DFT results

compound	space group	case	method	result
Ir2Si3S3	#148	-	HSE06	calculated smallest valence-to-conduction band separation at the same k-point 2.12 eV
K2SnSbCl	#156	temperature: 300, bands: hse06, carriers: electrons, doping: 19	AMSET without the carriers' screening of phonons (r2SCAN's bands fitted to HSE06's, with spin-orbit coupling)	Seebeck coefficient calculated with AMSET at 300 K and an electron concentration of 10¹⁹ cm⁻³ -151 μV K⁻¹; AMSET power factor at 300 K and optimal electron doping 16.2 μW/(cm K²); AMSET-calculated best-axis power factor (PF) at 300 K, maximized over electron concentration 24.0 μW/(cm K²); n-type power factor anisotropy at 300 K (AMSET, best-axis peak over worst-axis value at the same doping) 25.9; peak n-type ZT at 300 K with an assumed lattice thermal conductivity 0.24
Ag6Sn3Ge3Si4P12	#8	-	HSE06	calculated E_g 0.5 eV
La2AgSi3	#187	-	anisotropic Eliashberg theory in PBEsol	T_c (aniso. Eliashberg) 8.2 K
Cu3NiPd2O6	#98	-	r2SCAN	magnetic moment per atom 0.0 μB/atom
CaGa2O4	Fd-3m	-	HSE06	calculated E_g 4.5 eV
AgPd2Al5O10H2	R-3m	-	r2SCAN	formation energy from the elements -2.3 eV per atom
LiGaTi2O6	R3	-	HSE06	calculated E_g 4.9 eV
Bi2S5	#40	-	HSE06	calculated smallest valence-to-conduction band separation at the same k-point 1.32 eV
NaAg7Ta8O24	#146	-	r2SCAN	atomic volume 14 A^3/atom
AlTa8IO25	I-4	-	HSE06	calculated E_g 2.1 eV
V2O5	#85	temperature: 900, bands: hse06, carriers: electrons, doping: 19	derived from AMSET without the carriers' screening of phonons (r2SCAN's bands fitted to HSE06's, with spin-orbit coupling), and from the phonons' Boltzmann equation (r2SCAN+rVV10)	maximum n-type thermoelectric figure of merit at 900 K (κ_L scaled from 300 K) 0.26